First-principles data

Compound  Symmetry  System  Method  Remark  Result
GeSiN2O  Cm  +2% biaxial strain in the (001) plane  DFT (LDA)  -  calculated energy band gap 3.30 eV
La1 O4 Ta1  P2/c, no. 13  -  DFT (PBEsol)  -  mass per unit volume 7.840 g/cm³; mean NN distance 2.002 Å; cell length a 5.295 Å; unit cell dimension b 5.671 Å; cell parameter along the c axis 5.455 Å; angle between the a and c axes of the conventional cell 96.99 degrees
C1 N5 Ta1 W5  P3m1, no. 156  -  PET-OMAD-S (machine-learned potential)  -  compression modulus 274 GPa
Ga1 La1 O4 Sr1  I4mm, no. 107  uniaxially strained by +1% along [110]  DFT (PBEsol)  -  hole conductivity effective mass (directional harmonic mean) 2.277 m_0; strain energy 0.664 meV per atom; uniaxial stress σ (positive in tension) 1.782 GPa
Al2 B1 N4 Sc1  Cm, no. 8  -  PET-MAD-S 1.6+D3(BJ) (machine-learned potential)  -  V/N 9.0 Å3/atom
O4 Ta1 V1  Cmc2_1, no. 36  keeping the ScTaO4 lattice  DFT (PBEsol)  -  maximum site-projected spin moment 1.812 μB
Co1 Ge1 Pd1 Si1  Pmm2, no. 25  -  WC  doubtful  DOS within ~0.2 eV of E_F 0.527 states/eV per atom
N6 Nb5 Ta1  Pmm2, no. 25  uniaxially strained by -2% along [100]  DFT (PBE)  -  V/N 10.8 Å3/atom